First-principles data

formula & symmetry & case & method & remark & result \\
\hline
La$_{2}$Ga$_{2}$Sn & P4/mbm, #127 & neutral tin vacancy, relative to the pure elements, supercell of 30 atoms & r2SCAN+SOC & doubtful: it includes the strain energy of another functional's geometry & defect formation enthalpy ΔH$_{f}$ 2.44 eV \\
ZnSnPBi & Cc, #9 & - & DFT-PBEsol & - & Debye temperature from elastic constants 221.8 K \\